| crystal | symmetry | functional | volume at 300 K with vibrations by a learned potential [Å³ per atom] |
|---|---|---|---|
| LuVC₂ (lutetium vanadium carbide) | P6₃/mmc | a learned potential, at 300 K with vibrations, on a structure that the potential relaxed and DFT didn't | 11.51 |
| Ho₂AlGe₂ (holmium aluminum germanide) | P4/mbm | a learned potential, at 300 K with vibrations, on a structure that the potential relaxed and DFT didn't | 20.67 |
| intermetallic Y₂Os₃Al₉ | Cmcm | a learned potential, at 300 K with vibrations, on a structure that the potential relaxed and DFT didn't | 16.86 |
| La4Bi3 | I-43d | a learned potential, at 300 K with vibrations, on a structure that the potential relaxed and DFT didn't | 33.43 |